{"formula": "bilayer of α-In2Se3 (fourfold side up) on α-In2Se3 (fourfold side down) midway between AbBcA BaCcB and AbBcA CbAaC stacking", "case": "sites lettered from the bottom, anions in capitals, doped by two symmetric gates, carriers at 300 K, atoms held fixed", "xc": "rev-vdW-DF2 with spin-orbit coupling", "remark": "not checked against measurements", "electronic free energy relative to AbBcA BaCcB stacking with 3×10¹³ holes per cm² [meV per unit cell]": 24.35, "electronic free energy relative to AbBcA BaCcB stacking with 1×10¹³ holes per cm² [meV per unit cell]": 24.21, "electronic free energy relative to AbBcA BaCcB stacking with 0.3×10¹³ holes per cm² [meV per unit cell]": 24.08, "electronic free energy relative to AbBcA BaCcB stacking with no carriers [meV per unit cell]": 24.02, "electronic free energy relative to AbBcA BaCcB stacking with 0.3×10¹³ electrons per cm² [meV per unit cell]": 24.04, "electronic free energy relative to AbBcA BaCcB stacking with 1×10¹³ electrons per cm² [meV per unit cell]": 24.01}